Computed values

rVV10 gives YSc3S6 (Cm) a heat of formation of -2.0 eV per atom.
SCAN+rVV10 predicts that ordered Sr0.5Ca0.5F2 (P4/mmm) has a heat of formation of -4.3 eV per atom.
r2SCAN-L predicts that SbAsP6 (R3) has a heat of formation of 0.1 eV per atom.
HSE06 gives TiPdCuAu (I-4m2) a heat of formation of -0.4 eV per atom.
PET-OMat-S (machine-learned potential) gives ordered SiS0.5Se1.5 (C2) a heat of formation of -0.5 eV per atom.
r2SCAN predicts that V4C3 (C2/m) has a heat of formation of -0.6 eV per atom.
PBEsol gives W2Ru3Ir3 (Amm2) a heat of formation of -0.3 eV per atom.
r2SCAN gives CaB2Se4 (Cccm) a heat of formation of -0.8 eV per atom.
HSE06 predicts that V3PtN (Pmmm) has a heat of formation of -0.8 eV per atom.
LDA gives Zr2Rh3Si (R-3m) (remark: doubtful: it includes the strain energy of another functional's geometry) a heat of formation of -0.9 eV per atom.
r2SCAN+SOC gives Al8P5Sb3 (Pm) (remark: doubtful: it includes the strain energy of another functional's geometry) a heat of formation of -0.5 eV per atom.
PET-OMAD-S+D3(BJ) (machine-learned potential) predicts that Al4Se3SCl4 (P3m1) has a heat of formation of -1.2 eV per atom.